Computed values

When CrB-type tantalum monoboride (+1.6% biaxial (001) strain at constant perpendicular cell length) is calculated with HSE, the average DOS within approximately ±0.2 eV of the Fermi level is 0.196 states/eV per atom, the mean carrier speed at the Fermi energy is 7.027 10⁵ m/s, the total energy per atom referenced to zero strain is 12.60 meV atom⁻¹ and the average in-plane stress (tensile positive) is 10.82 GPa. When SnPbGe2 [Pmc21, No. 26] ((001) in-plane biaxial strain of -0.8%) is calculated with AM05+SOC, the average DOS within approximately ±0.2 eV of the Fermi level is 0.092 states/eV per atom. We ran r²SCAN on CdMgO2 [P63/mmc, No. 194] (remark: without LO-TO splitting) and found that its highest Γ-point phonon frequency is 864 1/cm. We ran CHGNet 0.3.0 (machine-learned potential) on dihafnium selenide [P63/mmc, No. 194] (remark: without LO-TO splitting) and found that its highest Γ-point phonon frequency is 201 1/cm.